DFT results

amorphous 1:1:4 indium-gallium-zinc oxide, Zn atom (bonded to 5 O at 1.94 to 2.23 Å), pristine, quenched model 3 by HSE06 on r²SCAN geometries (remark: such values missed their lab check; a learned potential made the glass) => C_Q (e²qQ/h) of ⁶⁷Zn 15.0 MHz
amorphous 3:1:2 indium-gallium-zinc oxide, Zn atom (bonded to 4 O; to 5 O without the defect; 3.54 Å from the defect) at an O vacancy (charge 0; the missing O was bonded to 2 In and 1 Ga; nearest metals In at 1.5 Å, In at 1.6 Å, Ga at 2.9 Å, Ga at 3.1 Å and In at 3.4 Å) by r2SCAN (remark: such values missed their lab check; a learned potential made the glass; it may ionize in a larger cell; includes a lasting rearrangement of the glass) => C_Q (e²qQ/h) of ⁶⁷Zn -23.0 MHz, asymmetry parameter η of the electric field gradient tensor 0.67
underdense amorphous InGaZnO4 of density 5.53 g/cm³, Zn atom (bonded to 4 O; 3.51 Å from the defect) at an O vacancy (charge 0; the missing O was bonded to 1 In, 1 Ga and 1 Zn; nearest metals Zn at 1.4 Å, Ga at 1.7 Å, In at 1.9 Å, Zn at 2.8 Å and Zn at 3.4 Å) by r2SCAN (remark: such values missed their lab check; a learned potential made the glass) => C_Q (e²qQ/h) of ⁶⁷Zn 33.8 MHz, asymmetry parameter η of the electric field gradient tensor 0.41
amorphous 1:2:1 indium-gallium-zinc oxide, Zn atom (bonded to 5 O; 2.50 Å from the defect) at interstitial H (charge +1; as a hydroxyl; nearest metals Zn at 2.4 Å, Zn at 2.5 Å, Zn at 2.7 Å, Ga at 3.1 Å and Ga at 3.1 Å) by LAK on r²SCAN geometries (remark: such values missed their lab check; a learned potential made the glass) => C_Q (e²qQ/h) of ⁶⁷Zn 14.4 MHz
amorphous 5:1:6 indium-gallium-zinc oxide, Zn atom (bonded to 4 O; 2.25 Å from the defect) at an O vacancy (charge +2; the missing O was bonded to 2 In and 2 Zn; nearest metals In at 2.2 Å, Zn at 2.2 Å, Zn at 2.2 Å, In at 2.3 Å and Zn at 3.6 Å) by LAK on r²SCAN geometries (remark: such values missed their lab check; a learned potential made the glass; includes a lasting rearrangement of the glass) => C_Q (e²qQ/h) of ⁶⁷Zn 21.4 MHz
amorphous indium-zinc oxide (1:3 In:Zn), Zn atom (bonded to 5 O; to 4 O without the defect; 2.43 Å from the defect) at interstitial H (charge -1; as a hydroxyl; nearest metals Zn at 2.2 Å, Zn at 2.3 Å, Zn at 2.4 Å, Zn at 2.6 Å and In at 2.8 Å) by HSE06 on r²SCAN geometries (remark: such values missed their lab check; a learned potential made the glass; it may ionize in a larger cell; metals trap two of the electrons, and in HSE06 such forms are almost never as stable as charge +1) => C_Q (e²qQ/h) of ⁶⁷Zn 14.9 MHz
amorphous gallium-zinc oxide (1:5 Ga:Zn), Zn atom (bonded to 4 O; 3.79 Å from the defect) at an O vacancy (charge 0; the missing O was bonded to 1 Ga and 2 Zn; nearest metals Ga at 1.6 Å, Zn at 1.6 Å, Zn at 1.7 Å, Zn at 3.2 Å and Ga at 3.3 Å) by r2SCAN (remark: such values missed their lab check; a learned potential made the glass) => C_Q (e²qQ/h) of ⁶⁷Zn -6.1 MHz, asymmetry parameter η of the electric field gradient tensor 0.63
amorphous 2:1:3 indium-gallium-zinc oxide, Zn atom (bonded to 4 O; to 5 O without the defect; 3.13 Å from the defect) at an O vacancy holding one H (charge -1; as H on metal; the missing O was bonded to 1 In and 2 Zn; nearest metals Zn at 1.9 Å, Zn at 2.2 Å, In at 2.4 Å, In at 2.8 Å and Zn at 3.1 Å) by LAK on r²SCAN geometries (remark: such values missed their lab check; a learned potential made the glass; it may ionize in a larger cell; metals trap two of the electrons, and in HSE06 such forms are almost never as stable as charge +1) => C_Q (e²qQ/h) of ⁶⁷Zn -20.0 MHz
amorphous In-Ga-Zn oxide (In:Ga:Zn = 1:1:2), Zn atom (bonded to 4 O; 3.07 Å from the defect) at an O vacancy holding one H (charge -1; as H on metal; the missing O was bonded to 1 In and 2 Zn; nearest metals Zn at 1.6 Å, Zn at 1.9 Å, In at 2.0 Å, Zn at 3.0 Å and Zn at 3.1 Å) by HSE06 on r²SCAN geometries (remark: such values missed their lab check; a learned potential made the glass; it may ionize in a larger cell; metals trap two of the electrons, and in HSE06 such forms are almost never as stable as charge +1) => C_Q (e²qQ/h) of ⁶⁷Zn -19.5 MHz
amorphous 1:3:2 indium-gallium-zinc oxide, Zn atom (bonded to 4 O at 1.93 to 2.05 Å) (the lower in coupling of 2 such), pristine, quenched model 2 by HSE06 on r²SCAN geometries (remark: such values missed their lab check; a learned potential made the glass) => C_Q (e²qQ/h) of ⁶⁷Zn -21.1 MHz
amorphous 4:2:3 indium-gallium-zinc oxide, Zn atom (bonded to 4 O; 3.26 Å from the defect) at interstitial H (charge +1; as a hydroxyl; nearest metals Ga at 2.3 Å, Zn at 2.4 Å, Ga at 2.8 Å, In at 3.1 Å and Zn at 3.2 Å) by HSE06 on r²SCAN geometries (remark: such values missed their lab check; a learned potential made the glass) => C_Q (e²qQ/h) of ⁶⁷Zn 50.9 MHz
amorphous indium-zinc oxide (1:2 In:Zn), Zn atom (bonded to 4 O at 1.92 to 2.09 Å), pristine, quenched model 2 by HSE06 on r²SCAN geometries (remark: such values missed their lab check; a learned potential made the glass) => C_Q (e²qQ/h) of ⁶⁷Zn 21.5 MHz
amorphous 2:1:2 indium-gallium-zinc oxide, Zn atom (with a share of the trapped electrons; neighbours O at 2.02, 2.07 and 2.08 Å; nearest metal Zn at 2.51 Å; 1.6 Å from the defect) at an O vacancy (charge 0; the missing O was bonded to 2 In and 2 Zn; nearest metals Zn at 1.6 Å, Zn at 1.7 Å, In at 1.9 Å, In at 2.6 Å and Ga at 3.4 Å) by LAK on r²SCAN geometries (remark: such values missed their lab check; a learned potential made the glass) => C_Q (e²qQ/h) of ⁶⁷Zn 19.7 MHz, asymmetry parameter η of the electric field gradient tensor 0.24
amorphous indium-zinc oxide (1:1 In:Zn), Zn atom (neighbours O at 1.91, 1.97, 2.07 and 2.08 Å; nearest metal Zn at 2.89 Å; 2.45 Å from the defect) at interstitial H (charge +1; as a hydroxyl; nearest metals Zn at 2.5 Å, Zn at 2.6 Å, Zn at 2.6 Å, Zn at 2.7 Å and Zn at 2.7 Å) by LAK on r²SCAN geometries (remark: such values missed their lab check; a learned potential made the glass; the structure isn't a minimum in HSE06; includes a lasting rearrangement of the glass) => C_Q (e²qQ/h) of ⁶⁷Zn 20.5 MHz, asymmetry parameter η of the electric field gradient tensor 0.47
amorphous Ga-Zn oxide (Ga:Zn = 1:2), Zn atom (bonded to 4 O; 2.80 Å from the defect) at an O vacancy holding two H (charge 0; as two H on metals; the missing O was bonded to 1 Ga and 3 Zn; nearest metals Zn at 1.6 Å, Ga at 1.9 Å, Zn at 1.9 Å, Zn at 3.0 Å and Zn at 3.2 Å) by r2SCAN (remark: such values missed their lab check; a learned potential made the glass) => C_Q (e²qQ/h) of ⁶⁷Zn -25.3 MHz, asymmetry parameter η of the electric field gradient tensor 0.66
amorphous 1:3:6 indium-gallium-zinc oxide, Zn atom (bonded to 5 O at 1.94 to 2.20 Å), pristine, quenched model 2 by r2SCAN (remark: such values missed their lab check; a learned potential made the glass; the sign means little, as η is near 1) => C_Q (e²qQ/h) of ⁶⁷Zn -8.7 MHz, asymmetry parameter η of the electric field gradient tensor 0.90
amorphous In-Zn oxide (In:Zn = 1:5), Zn atom (bonded to 4 O; 3.62 Å from the defect) at an O vacancy holding two H (charge +2; as one H on metal and a hydroxyl; the missing O was bonded to 3 In; nearest metals In at 2.1 Å, In at 2.2 Å, In at 2.9 Å, Zn at 3.5 Å and In at 3.6 Å) by HSE06 on r²SCAN geometries (remark: such values missed their lab check; a learned potential made the glass) => C_Q (e²qQ/h) of ⁶⁷Zn 23.7 MHz
amorphous 2:3:1 indium-gallium-zinc oxide, Zn atom (bonded to 5 O; 3.56 Å from the defect) at an O vacancy (charge +2; the missing O was bonded to 1 In, 2 Ga and 1 Zn; nearest metals Ga at 1.9 Å, Ga at 2.2 Å, Zn at 2.3 Å, In at 2.7 Å and Ga at 3.0 Å) by LAK on r²SCAN geometries (remark: such values missed their lab check; a learned potential made the glass) => C_Q (e²qQ/h) of ⁶⁷Zn 26.0 MHz